{"compound": "ordered Sn₀.₂₅Ge₀.₂₅Si₀.₅", "space_group": "I4̄2d", "method": "HSE", "theoretical least direct gap [eV]": 1.21}
{"compound": "Al₆Cu₇Ni", "space_group": "R3̄m", "method": "r²SCAN", "bulk modulus [GPa]": 147}
{"compound": "BaSbTe₂F", "space_group": "P4/nmm", "method": "vdW-DF3-opt2", "density [g/cm³]": 5.82, "energy above competing phases [meV/atom]": 50}
{"compound": "AgBa₂O₃", "space_group": "C2/m", "method": "r²SCAN+rVV10", "theoretical band gap [eV]": 0.00}
{"compound": "Al₂SrSi₃S₁₀", "space_group": "P4/mcc", "method": "r²SCAN", "magnetic moment [μB per atom]": 0.00}
{"compound": "CoTbGe₂", "space_group": "Cmcm", "method": "r²SCAN", "bulk modulus [GPa]": 116}
{"compound": "CsSc2SnTe2", "space_group": "P-3m1", "method": "r²SCAN", "theoretical band gap [eV]": 0.00}
{"compound": "TiRh₂Ge", "space_group": "I4/mmm", "system": "(114)-oriented surface", "method": "r²SCAN", "surface energy [J/m²]": 1.96}